Calculated properties

glassy Si2N2O, reaction Si-O + NH3 → Si-NH2 + H-O of one molecule with one Si-O bond, for one 1.63 Å Si–O bond selected for low transition-state energy, attacked Si coordinated by 3 O and 1 N, leaving O by 2 Si, Si–O–Si angle 120° / transition-state theory on r2SCAN+rVV10 (remark: not checked against measurements; a learned potential made the glass; the attacked bond doesn't fully break; no tunnelling or back reaction) / log10 of the prefactor in s⁻¹ (including the zero-point term, 25 °C) 15.2 / log10 of the rate constant in s⁻¹ (once the molecule is beside the bond, 400 °C) 4.3 / log10 of the rate per bond in s⁻¹ (in equilibrium with the gas at 1 bar, 400 °C) 2.9 / log10 of the prefactor in s⁻¹ (including the zero-point term, 400 °C) 13.9 / log10 of the rate constant in s⁻¹ (once the molecule is beside the bond, 900 °C) 8.1 / log10 of the rate per bond in s⁻¹ (in equilibrium with the gas at 1 bar, 900 °C) 3.8
aqueous oxidation of the Si-Si bond of Si(OSiH3)(SiH3)2-SiH3 (a cluster model of silicon under its native oxide) by HO2⁻, 3 additional explicit water molecules, 1 M etchant, stepwise oxidation / B3LYP-D4/C-PCM (remark: this method missed its lab check; rough, as its top isn't a saddle) / Gibbs energy rise at 25 °C (between the two points that set ωB97M-V's barrier) 20.6 kJ/mol
Si in Fd-3m, recoiling Si atom, bonded to 4 Si, 144-atom cell at 0 K, kicked along [-1 0.03 0.54], 40° from pointing at a bonded neighbour, on a line that passes 1.1 Å from the Si atom 3.7 Å ahead, one trajectory after a recoil of 24.8 eV / r2SCAN molecular dynamics / distance of the struck atom from its site (at 36.75 fs) 3.13 Å / distance of the struck atom from its site (at 55.16 fs) 3.11 Å / distance of the struck atom from its site (at 83.64 fs) 3.03 Å
antipolar orthorhombic (Pbca) HfO2 with Zr on 25% of the cation sites, with the dopants filling adjacent cation planes in turn, normal to the polar phase's a axis, stress-free, Hf24Zr8O64 cell / r2SCAN+rVV10 (remark: not checked against measurements) / energy relative to the polar Pca21 phase -18.4 meV per formula unit
the reaction Ir(Cp)* → Ir* + (Cp)* on Ir(211) / harmonic transition-state theory on RPBE//rev-vdW-DF2 (remark: no saddle, and the path may rise further) / log10 of the forward rate constant in s⁻¹ (200 °C) 6.3 / log10 of the forward rate constant in s⁻¹ (300 °C) 7.5 / log10 of the forward rate constant in s⁻¹ (400 °C) 8.3 / log10 of the backward rate constant in s⁻¹ (300 °C, per site at unit coverages) 8.4
amorphous HfO2 with 6.7 OH per nm², reaction Ru(cymene)(chd) → Ru(cymene)* + chd (Ru(cymene)(chd) = (1,3-cyclohexadiene)(p-cymene)ruthenium), 1.19 nm² cell / r2SCAN+rVV10 (remark: one patch of a glass that a learned potential made) / length of the new Ru-O bond in the product 2.02 Å
clean Si(001)-2×1, strained by −3.0% in its plane, reaction 2 Sb (top layer) → Sb2(g) + a dimer vacancy (desorption of a group V dimer) at the two atoms of one dimer (bare Sb and bare Sb), 2.22 nm² cell / RPBE//r2SCAN+rVV10 (remark: not checked against measurements; a structure isn't fully relaxed; its electronic state is in doubt) / reaction energy (to the separated products) 3.65 eV
SiO2/Si(001) (model 3), Si atom (bonded to 4 Si at 2.34 to 2.37 Å; 3.9 Å from the defect's centre; 8.8 Å into the Si from the interface) at a Si vacancy (charge 0; 8.8 Å into the Si from the interface) in a stack / r2SCAN ΔSCF on HSE06 geometries (remark: atoms' shifts narrowly missed their lab check; one small model of the interface; the frozen core made Si's shifts 12% too large in test molecules) / core-level Si 2p binding-energy shift (relative to the mean line inside the Si without the defect) -0.10 eV
AlN in P63mc, lattice N atom given an initial recoil energy, wurtzite, PKA bonded to 4 Al, 192-atom supercell at 0 K, recoil direction [0.11 0.08 -0.19 -1], 10° from the direction to a bonded neighbor, impact parameter 0.3 Å with the Al atom 1.9 Å ahead, single trajectory at a PKA energy of 51.4 eV / HSE06 on r2SCAN geometries (remark: not checked against measurements) / potential energy over the perfect crystal's (at the trajectory's highest frame) 36.83 eV
CH2CHOH* on Rh(111) / optB88-vdW//rev-vdW-DF2 (remark: the same calculation in rev-vdW-DF2 missed its lab check on binding energies) / harmonic free energy of adsorption at 10 Pa (200 °C) 0.02 eV / harmonic free energy of adsorption at 10 Pa (300 °C) 0.30 eV / harmonic free energy of adsorption at 10 Pa (400 °C) 0.57 eV
amorphous 4:1:1 indium-gallium-zinc oxide, Zn atom (with a share of the trapped electrons; neighbours O at 1.94, 1.98 and 2.02 Å; nearest metal In at 2.80 Å; 2.51 Å from the defect) at interstitial H (charge -1; as a hydroxyl; nearest metals In at 2.3 Å, Zn at 2.4 Å, In at 2.5 Å, Zn at 2.5 Å and In at 2.7 Å) / HSE06 on r2SCAN geometries (remark: such values missed their lab check; a learned potential made the glass; it may ionize in a larger cell; metals trap two of the electrons, and in HSE06 such forms are almost never as stable as charge +1) / quadrupole coupling C_Q of ⁶⁷Zn 18.3 MHz / field-gradient asymmetry η 0.12
fcc Cu, defect pair of a lattice vacancy and a substitutional Si atom (V_Cu–Si_Cu), at the global minimum of its migration energy profile / DFT-r2SCAN (remark: a rival form or path lies close; the same calculation in PBEsol missed its lab check) / relaxation volume -3.7 Å³
tetragonal (P4mm) BaTiO3(001) sandwiched between short-circuited V(001) electrodes, 16 cation planes thick, ending in TiO2 below and BaO above, bcc V strained to fit the film, abrupt single-domain model, polarized away from the top interface, at the interface that the polarization points toward / r2SCAN+rVV10 (remark: not checked against measurements; the electrode is strained by up to 5.9%) / areal density of contacts from the film's Ba to the electrode's V 25.4 per nm² / shortest length of contacts from the film's Ba to the electrode's V 4.40 Å / mean length of contacts from the film's Ba to the electrode's V 4.40 Å
low-density amorphous InGaZnO4 (5.24 g/cm³), O atom (of a hydroxyl; neighbours In at 2.12 Å (which has 6 O), In at 2.22 Å (5 O); H at 0.974 Å; 0.97 Å from the defect) at interstitial H (charge -1; as a hydroxyl; nearest metals In at 2.4 Å, In at 2.5 Å, Zn at 2.6 Å, Zn at 2.8 Å and Ga at 3.1 Å) / DFT-r2SCAN (remark: not checked against measurements; a learned potential made the glass; metals trap two of the electrons, and in HSE06 such forms are almost never as stable as charge +1; includes a lasting rearrangement of the glass; without the cell's charged background, about 0.2 eV higher per unit of positive charge; with the core hole its sign may differ) / initial-state O 1s binding-energy shift (relative to its element's mean in the defect-free film) 0.02 eV / initial-state O 1s binding-energy shift (relative to the same atom without the defect) 0.19 eV
a free-standing (001) film of 10 cation layers cut from rutile (P42/mnm) TiO2, 2×2 cell, with 4 NH3 taken up on each face per 84 Å² cell / PBEsol on r2SCAN+rVV10 geometries (remark: not checked against measurements; these methods wrongly put other TiO2 phases below rutile) / energy relative to the bulk rutile (P42/mnm) phase and free NH3 at 0 K 127.9 meV per cation
amorphous In-Ga mixed oxide with a molar In-to-Ga ratio of 1:1, Ga atom (bonded to 4 O; 3.57 Å from the defect) at an O vacancy (charge +2; the missing O was bonded to 2 In and 1 Ga; nearest metals In at 2.1 Å, In at 2.7 Å, Ga at 3.0 Å, Ga at 3.1 Å and Ga at 3.2 Å) / LAK on r2SCAN geometries (remark: such values missed their lab check; a learned potential made the glass; includes a lasting rearrangement of the glass) / quadrupole coupling C_Q of ⁷¹Ga -16.5 MHz